Calculated properties

Formula & Symmetry & Case & Theory & Remark & Result \\
\hline
Ta₃Ru₅B₂ & P4/mbm, No. 127 & relaxed using the r2SCAN functional & r2SCAN + Boltzmann transport with a constant mean free path & not checked against measurements & transverse orbital magnetoresistance ratio averaged over three axes for field times mean free path of 100 T nm 0.21 %; transverse orbital magnetoresistance ratio averaged over three axes for field times mean free path of 1000 T nm 13 %; orbital LMR at B × MFP = 100 T nm (mean of three axes) 0.32 %; orbital LMR at B × MFP = 1000 T nm (mean of three axes) 26 % \\
the gas-phase protolysis Al(CH3)3 + (CH3)3CNH2 → Al((CH3)3CNH)(CH3)2 + CH4 & - & - & transition-state theory with Eckart tunneling on PBE0-D3(BJ)//ωB97X-D3(BJ) & the same calculation in ωB97M-V missed its lab check on rates & log10 k_HPL at 100 °C (k in cm³/molecule/s) -15.8; log10 k_HPL at 200 °C (k in cm³/molecule/s) -15.6; log10 k_HPL at 300 °C (k in cm³/molecule/s) -15.5; log10 k_HPL at 400 °C (k in cm³/molecule/s) -15.3 \\
CoSi & P2₁3, No. 198 & unsupported 1.75-nm-thick nanosheet with (100) faces, made, 32 atomic layers thick, both Co/Si surface layers 1.32 Å above the subsurface Co/Si layer as cut & RPBE on rescaled r2SCAN geometries & functionals differ widely on its moments & max. site magnetic moment 0.82 Bohr magnetons; lowest signed atom-resolved magnetic moment (positive along the largest moment) -0.03 Bohr magnetons; sum of local magnetic moments per 32-atom cell 2.84 Bohr magnetons \\
BN & F4̄3m, No. 216 & Ti atom occupying a B lattice site & HSE06 hybrid DFT & this method missed its lab check & highest thermodynamically stable charge state 1 e; lowest charge state that is stable -1 e \\
amorphous In-Ga-Zn oxide (In:Ga:Zn = 2:1:2) & - & In atom (with a share of the trapped electrons; neighbours O at 2.20, 2.24, 2.24, 2.32 and 2.39 Å; nearest metal Zn at 2.87 Å; 1.86 Å from the defect) at an O vacancy (charge 0; the missing O was bonded to 2 In, 1 Ga and 1 Zn; nearest metals Zn at 1.5 Å, In at 1.9 Å, Ga at 2.5 Å, In at 2.6 Å and Zn at 3.1 Å) & r2SCAN ΔSCF & not checked against measurements; a learned potential made the glass & XPS chemical shift ΔEb of the In 3d level relative to its mean in the defect-free film -0.13 eV \\
gas-phase dissociative ionization e⁻ + Zr(OiPr)2 → Zr(OiPr) + OiPr⁺ (rearranged) + 2 e⁻ & - & - & ωB97M-V//ωB97X-D3(BJ) & not checked against measurements; a ground state's spin is unsure; spin-contaminated & 0 K thermochemical threshold energy 10.50 eV \\
an isolated pair of neutral Ga and W atoms & - & lowest electronic state found, relative to the separate atoms & scalar-relativistic MP2 & not checked against measurements; lacks spin-orbit coupling, which matters here; less sure, as one determinant describes the pair poorly & interaction energy ΔE_int at 1.6 Å 11.12 eV \\
beta-Si3N4 & P63/m & Al on Si's site next to a vacancy of N, charge +1, spin 1/2, on the N site with 3 Si at a mean 1.73 Å, about Cs symmetry, nucleus: Si with 3 N at 1.69 Å, with the most spin, mean of 2 alike & HSE06 hybrid DFT & this charge is never the stable one; the isotropic part lacks core polarization & smallest-magnitude principal value of the ²⁹Si hyperfine tensor -125 MHz; intermediate-magnitude principal value of the ²⁹Si hyperfine tensor -125 MHz; ²⁹Si principal hyperfine coupling constant of largest magnitude -183 MHz \\
HBr on clean Al(111) & - & undissociated, 0.91 molecules/nm² & rev-vdW-DF2 & the same calculation in r2SCAN+rVV10 missed its lab check; at best metastable, as a reacted form is lower in r2SCAN+rVV10 & adsorption energy (negative if bound) -0.24 eV \\
SiH₂OC(CH₃)(CHC(CH₃)(O)) adsorbed on Si-terminated CoSi₂(111) & - & - & RPBE//rev-vdW-DF2 & the same calculation in rev-vdW-DF2 missed its lab check & reaction energy of formation from gaseous CH₄, H₂O, SiH₄ and H₂ 5.97 eV \\
TiF₄ + SiH₃N(CH₃)₂ → Ti(N(CH₃)₂)F₃ + SiH₃F (ligand exchange, gas phase) & - & - & transition-state theory with Eckart tunneling on CCSD(T)//ωB97X-D3(BJ) & not checked against measurements; overstated, as the saddle lies below the reactants; its basis overbinds saddles with such heavy atoms, so the barrier is probably too low & log10 k_HPL at 100 °C (k in cm³/molecule/s) -14.3; log10 k_HPL at 200 °C (k in cm³/molecule/s) -14.5; log10 k_HPL at 300 °C (k in cm³/molecule/s) -14.6; log10 k_HPL at 400 °C (k in cm³/molecule/s) -14.6 \\
CH₃C(CH)CH* dissociation into CH₃CCH* and CH* on the Al/Ni-terminated NiAl(110) surface & - & - & optB88-vdW//rev-vdW-DF2 & the same calculation in rev-vdW-DF2 missed its lab check & reaction barrier measured from the adsorbed reactant 1.08 eV \\
gas-phase reaction AlMe2(hfac) → AlMe2 + hfac & - & hfac: hexafluoroacetylacetonato & a collision-limit estimate on ωB97M-V//PBE0-D3(BJ) & not checked against measurements & upper limit of log10 k∞ (k∞ in s⁻¹) at 200 °C -43.9; upper limit of log10 k∞ (k∞ in s⁻¹) at 300 °C -32.6; upper limit of log10 k∞ (k∞ in s⁻¹) at 400 °C -24.6 \\
bare tungsten(110) & - & reaction pyrrole → C4H4N* + H* (by C-H scission), slab cell with a surface area of 1.13 nm² & r2SCAN+rVV10 & - & dTS(C–H) of the bond cleaved in the reaction 1.55 Å; lower limit of the transition-state imaginary frequency 1206 cm^-1; ΔZPE‡ relative to the separated reactants -0.22 eV \\
hydroxylated monoclinic HfO2(-111), with 2.3 terminal OH and 2.3 bridging OH per nm² & - & surface O atom (bonded to 3 Hf, and to Hf of the adsorbate; 1.3 Å below the adsorbate-free surface's top heavy atom) beside the adsorbed product of the step O-H* + HfCp(NMe2)3 → O-Hf(NMe2)3* + CpH, coverage 0.76 per nm² & r2SCAN on r2SCAN+rVV10 geometries & the product may have lower forms & Bader atomic charge q(O) in the electronic ground state -1.37 e; net Bader charge of the core-ionized oxygen atom, core-hole charge included -0.83 e \\
hydroxylated (0001) surface of wurtzite ZnO with 5.6 bridging OH groups per nm² & - & (dimethylamino)trimethylsilane adsorbed, slab cell with a surface area of 1.08 nm² & transition-state theory on HSE06-D3(BJ)//r2SCAN+rVV10 & not checked against measurements; includes a rearrangement of the surface; the polar slab has an unscreened field & Arrhenius activation energy for molecular desorption (250 °C) 0.82 eV; log10(k_des/s⁻¹) for molecular desorption at 150 °C 9.2; log10(k_des/s⁻¹) for molecular desorption at 250 °C 11.1; log10(k_des/s⁻¹) for molecular desorption at 350 °C 12.4 \\